DFT results

Task: estimate the PBEsol (partly with r2SCAN force constants) + T-matrix and Boltzmann transport result for Ba substituting for Zn (Ba<sub>Zn</sub>) in zinc oxide (neutral point defects, number density 1·10²⁰ cm⁻³) (remark: the same calculation in r2SCAN missed its lab check; may not be converged in the phonon mesh).
Answer: κ<sub>L</sub> (⊥ c, 300 K) 23.7 W/mK and lattice thermal conductivity along the c axis at 300 K 27.7 W/mK

Task: estimate the PBEsol (partly with r2SCAN force constants) + T-matrix and Boltzmann transport result for W substituting for Al (W<sub>Al</sub>) in aluminum antimonide (q = +1, 2S = 2, no scattering by free electrons or holes) (remark: the same calculation in r2SCAN missed its lab check on dopants that give free carriers; the defect's scattering is probably a little low; leaves out scattering by the defect's spin or reorientation).
Answer: 300 K lattice thermal conductivity at a defect density of 1E17 cm-3 40.6 W/mK, lattice thermal conductivity (LTC) with 1 × 10^18 defects/cm^3 at T = 300 K 39.5 W/mK, phonon contribution to the thermal conductivity at 300 K with 1 × 10¹⁹ defects per cm³ 32.6 W/mK, lattice thermal conductivity κ<sub>L</sub> (300 K, 1e20 defects/cm³) 17.3 W/mK and lattice thermal conductivity (LTC) with 1 × 10^21 defects/cm^3 at T = 300 K 6.22 W/mK

Q: What does r2SCAN + T-matrix and Boltzmann transport give for Fe substituting for In (Fe<sub>In</sub>) in cubic indium oxide (In site of S<sub>6</sub> symmetry, q = +1, 4 unpaired e⁻, no free-carrier scattering, n<sub>d</sub> = 1×10²⁰ cm⁻³) (remark: this method missed its lab check on dopants that give free carriers; the defect's scattering is probably a little low; leaves out scattering by the defect's spin or reorientation; the change in the bonds probably reaches beyond the atoms calculated)?
A: The 300 K lattice thermal conductivity with phonon MFPs boundary-limited to 20 nm is 3.49 W/mK, the 300 K lattice thermal conductivity with phonon MFPs boundary-limited to 100 nm is 5.73 W/mK and the 300 K lattice thermal conductivity with phonon MFPs boundary-limited to 1000 nm is 9.61 W/mK.

Task: estimate the HSE06 (partly with r2SCAN force constants) + T-matrix and Boltzmann transport result for Rh substituting for In (Rh<sub>In</sub>) in indium gallium zinc oxide (R3m, No. 160) (1 × 10²⁰ neutral defects per cm³, ordered configuration, averaged over crystal directions) (remark: the same calculation in r2SCAN missed its lab check; the real, disordered material conducts heat much less well).
Answer: κ<sub>lat</sub> at 300 K with the defects modeled as pure mass disorder 24.6 W/mK and lattice thermal conductivity at 300 K with defect scattering from force-constant changes only 23.5 W/mK

Task: estimate the r2SCAN + T-matrix and Boltzmann transport result for Fe at an interstitial site (Fe<sub>i</sub>) in cubic boron nitride (net charge: -1, unpaired electrons: 1, free-carrier scattering omitted) (remark: this method missed its lab check on dopants that give free carriers; the defect's scattering is probably a little low; leaves out scattering by the defect's spin or reorientation; may not be converged in the phonon mesh).
Answer: 300 K lattice thermal conductivity at a defect density of 1E17 cm-3 809 W/mK, lattice thermal conductivity (LTC) with 1 × 10^18 defects/cm^3 at T = 300 K 770 W/mK, phonon contribution to the thermal conductivity at 300 K with 1 × 10¹⁹ defects per cm³ 567 W/mK and lattice thermal conductivity κ<sub>L</sub> (300 K, 1e20 defects/cm³) 224 W/mK

Task: estimate the r2SCAN + T-matrix and Boltzmann transport result for Er substituting for Si (Er<sub>Si</sub>) in 4H-silicon carbide (P6<sub>3</sub>mc, No. 186) (4H structure, k site of the Si sublattice, defect charge +1, 2 unpaired spins, 1E20 defects/cm3, scattering by free electrons and holes omitted, mean over crystal directions) (remark: this method missed its lab check on dopants that give free carriers; leaves out scattering by the defect's spin or reorientation; rough, as its electronic state depends on the k-points; sensitive to a small gap between the defect's levels).
Answer: κ<sub>lat</sub> at 300 K with the defects modeled as pure mass disorder 147 W/mK

Task: estimate the PBEsol (partly with r2SCAN force constants) + T-matrix and Boltzmann transport result for Ir substituting for Ge (Ir<sub>Ge</sub>) in zinc-blende Ge<sub>0.5</sub>Si<sub>0.5</sub> (ordered approximant, 1×10²⁶ neutral defects/m³, unpaired electrons per defect: 1) (remark: the same calculation in r2SCAN missed its lab check; leaves out scattering by the defect's spin or reorientation; from a small supercell, whose images affect the defect strongly; the real, disordered material conducts heat much less well).
Answer: κ<sub>lat</sub> at 300 K with the defects modeled as pure mass disorder 45.1 W/mK and lattice thermal conductivity at 300 K with defect scattering from force-constant changes only 38.9 W/mK

Task: estimate the PBEsol (partly with r2SCAN force constants) + T-matrix and Boltzmann transport result for substitutional Ni (Ni<sub>Ge</sub>) in germanium (charge state q = 0) (remark: the same calculation in r2SCAN missed its lab check; rough, as its electronic state depends on the k-points; the host's gap nearly or wholly closes in this functional; rough, as an atom is too loosely held to be harmonic; the force constants are rough).
Answer: 300 K lattice thermal conductivity at a defect density of 1E17 cm-3 48.7 W/mK, lattice thermal conductivity (LTC) with 1 × 10^18 defects/cm^3 at T = 300 K 44.3 W/mK, phonon contribution to the thermal conductivity at 300 K with 1 × 10¹⁹ defects per cm³ 33.7 W/mK, lattice thermal conductivity κ<sub>L</sub> (300 K, 1e20 defects/cm³) 16.5 W/mK and lattice thermal conductivity (LTC) with 1 × 10^21 defects/cm^3 at T = 300 K 4.73 W/mK

Q: What does PBEsol (partly with r2SCAN force constants) + T-matrix and Boltzmann transport give for Al at an interstitial site (Al<sub>i</sub>) in corundum-type gallium oxide (direction-averaged, q = +3, n<sub>def</sub> = 1e20 cm⁻³, carrier-phonon scattering not included) (remark: the same calculation in r2SCAN missed its lab check on dopants that give free carriers; the defect's scattering is probably a little low)?
A: The 300 K lattice thermal conductivity with phonon MFPs boundary-limited to 20 nm is 4.62 W/mK, the 300 K lattice thermal conductivity with phonon MFPs boundary-limited to 100 nm is 6.54 W/mK and the 300 K lattice thermal conductivity with phonon MFPs boundary-limited to 1000 nm is 9.34 W/mK.

Q: What does PBEsol (partly with r2SCAN force constants) + T-matrix and Boltzmann transport give for interstitial Ni in wurtzite AlN (P63mc) (charge +1, 1 unpaired electron, no free-carrier scattering, 1e20 defects/cm³) (remark: the same calculation in r2SCAN missed its lab check on dopants that give free carriers; the defect's scattering is probably a little low; leaves out scattering by the defect's spin or reorientation; sensitive to a small gap between the defect's levels)?
A: The κ<sub>L</sub> (⊥ c, 300 K) is 103 W/mK and the lattice thermal conductivity along the c axis at 300 K is 105 W/mK.

Task: estimate the HSE06 (partly with r2SCAN force constants) + T-matrix and Boltzmann transport result for Sb substituting for Zn (Sb<sub>Zn</sub>) in zinc selenide (q = +1, defect density 1×10²⁰ cm⁻³, without phonon-carrier scattering) (remark: the same calculation in r2SCAN missed its lab check on dopants that give free carriers; from a small supercell, whose images affect the defect strongly).
Answer: κ<sub>lat</sub> at 300 K with the defects modeled as pure mass disorder 15.4 W/mK

Q: What does r2SCAN + T-matrix and Boltzmann transport give for Na at an interstitial site (Na<sub>i</sub>) in β-silicon nitride (q = +1, defect density 1×10²⁰ cm⁻³, without phonon-carrier scattering) (remark: this method missed its lab check on dopants that give free carriers; the defect's scattering is probably a little low; this method makes the pure crystal's conductivity far too high; rough, as an atom is too loosely held to be harmonic)?
A: The κ<sub>L</sub> (⊥ c, 300 K) is 104 W/mK and the lattice thermal conductivity along the c axis at 300 K is 240 W/mK.